DFT results

At the r2SCAN meta-GGA level, Si₅C₃ (Pm) shows a density of states within about 0.2 eV of the Fermi energy of 0.231 states/eV per atom.
At the DFT-LDA level, PtCuAl4 (I422) shows a density of states within about 0.2 eV of the Fermi energy of 0.388 states/eV per atom.
At the GGA-PBEsol level, NiSi₂ (Fm3̄m) (under uniaxial strain of -3% in the [110] direction, other dimensions fixed) shows a density of states within about 0.2 eV of the Fermi energy of 0.298 states/eV per atom, a Fermi velocity averaged over the Fermi surface of 6.236 10⁵ m/s, an E_strain of 9.851 meV per atom and a uniaxial stress (+ tensile, − compressive) of -8.433 GPa.
At the optB86b-vdW level, TaNiAl₂ (I4̄m2) (ε_[001] = -3%, uniaxial) shows a density of states within about 0.2 eV of the Fermi energy of 0.763 states/eV per atom, a Fermi velocity averaged over the Fermi surface of 3.167 10⁵ m/s, an E_strain of 5.596 meV per atom and a uniaxial stress (+ tensile, − compressive) of -3.694 GPa.
At the vdW-DF-cx level, VTiSi₂ (Cmmm) (keeping the HfTiSi₂ lattice) shows a density of states within about 0.2 eV of the Fermi energy of 0.821 states/eV per atom.
At the GGA-PBEsol level, MoTl₂B₂ (Imm2) shows a density of states within about 0.2 eV of the Fermi energy of 0.387 states/eV per atom.
At the GGA-PBEsol level, CaIn₂ (Fd3̄m) shows a density of states within about 0.2 eV of the Fermi energy of 0.505 states/eV per atom.
According to DFT-LDA, ScGeSbTe₄ (R3m) (remark: doubtful) has a density of states within about 0.2 eV of the Fermi energy of 0.078 states/eV per atom.
At the GGA-PBE level, TiPtSi₂ (P4/mmm) (keeping the TiNiSi₂ lattice) shows a density of states within about 0.2 eV of the Fermi energy of 0.549 states/eV per atom, a Fermi velocity averaged over the Fermi surface of 4.264 10⁵ m/s, a C11 of 300.0 GPa, a C12 of 306.0 GPa, a C13 of 204.3 GPa and a C33 of 359.1 GPa.
At the GGA-PBEsol level, CoNi3Cu2Sn2 (Pm) shows a density of states within about 0.2 eV of the Fermi energy of 0.708 states/eV per atom and a spin polarization around the Fermi energy of -11.68 %.
At the GGA-PBEsol level, CuO (P4₂/mmc) (under biaxial strain of +3% in the (100) plane) shows a density of states within about 0.2 eV of the Fermi energy of 0.558 states/eV per atom, a Fermi velocity averaged over the Fermi surface of 2.988 10⁵ m/s, an E_strain of 16.57 meV per atom and a mean in-plane stress (negative in compression) of 8.696 GPa.
According to rev-vdW-DF2, Ta2Si3C3Sn2 (R3m) has a density of states within about 0.2 eV of the Fermi energy of 0.646 states/eV per atom.
At the DFT-LDA level, Sr₂AsH (P4/mmm) (under biaxial strain of -3% in the (001) plane) (remark: doubtful) shows a density of states within about 0.2 eV of the Fermi energy of 0.024 states/eV per atom.
According to r2SCAN meta-GGA, LiAu₂Sb₂ (I4/mmm) (P = 2 GPa) (remark: doubtful: it relaxed to a cell whose proportions differ from the given one's by over 8%) has a density of states within about 0.2 eV of the Fermi energy of 0.227 states/eV per atom.
At the r2SCAN meta-GGA level, IrCuAl₄ (Cmmm) shows a density of states within about 0.2 eV of the Fermi energy of 0.336 states/eV per atom.
According to DFT-LDA, Ag2I3 (R-3c) (at 4.5 GPa) (remark: doubtful: it relaxed to a cell whose proportions differ from the given one's by over 8%) has a density of states within about 0.2 eV of the Fermi energy of 0.877 states/eV per atom.